Computed values

BaSn3O4, 2D sheet | PBEsol | mean nearest-neighbour (NN) spacing 2.191 Å | out-of-plane distance between the outermost atoms 2.478 Å | lattice parameter a 4.263 Å | unit cell dimension b 7.191 Å | average of the 4 shortest interatomic distances from the Ba site 2.494 Å
VSnS3Se (P3m1), +1.2% shear strain between [11-20] and [1-100] | PBE+D3(BJ) | mean nearest-neighbour (NN) spacing 2.483 Å | d_min(Se–first shell) 2.540 Å | longest Se bond length in the first coordination shell 2.557 Å
Hg3ZnCdSeTe4 (Cm), +2.4% biaxial strain parallel to (010), zero out-of-plane strain | PBE | mean nearest-neighbour (NN) spacing 2.780 Å | d_min(Se–first shell) 2.750 Å | longest Se bond length in the first coordination shell 2.792 Å
Al4N3P (Pm), +1.5% biaxial strain parallel to (001), zero out-of-plane strain | PBE | mean nearest-neighbour (NN) spacing 1.977 Å | d_min(N–first shell) 1.882 Å | longest N bond length in the first coordination shell 2.043 Å
NbVO4 (Cmmm), +2.25% axial strain along [001] at fixed cross-section | r2SCAN | mean nearest-neighbour (NN) spacing 1.998 Å | d_min(Nb–first shell) 1.974 Å | longest Nb bond length in the first coordination shell 2.019 Å
AlGaNP (Pm), +2.25% shear strain between [001] and [100] | PBE | mean nearest-neighbour (NN) spacing 2.060 Å | d_min(Ga–first shell) 1.992 Å | longest Ga bond length in the first coordination shell 2.365 Å
VSeS (P-6m2), lattice fixed to that of WSeS | PBE+D3(BJ) | mean nearest-neighbour (NN) spacing 2.402 Å | average of the 6 shortest interatomic distances from the V site 2.415 Å
PtSi (Pmmn), on the lattice of NiSi | r2SCAN | mean nearest-neighbour (NN) spacing 2.262 Å | average of the 6 shortest interatomic distances from the Pt site 2.351 Å